First-principles data

| Crystal | Symmetry | Case | Theory | Computed E_gap [eV] | experiment |
|---|---|---|---|---|---|
| AuPd₂RhSc₄(10-10) slab | R-3m | 6.7 Å thin film | DFT-r2SCAN | 0.0 | - |
| Tl₂HSBr(100) slab | P2₁/m | 6.0 Å thin film | DFT-HSE06 | 3.0 | - |
| PtTl₂Cl₆(111) slab | Fm-3m | 16.8 Å thin film | HSE12s | 3.2 | - |
| HgSe | Pnma | - | HISS | 1.1 | HgSe (F-43m): band gap 0.0 eV (zero-gap material) |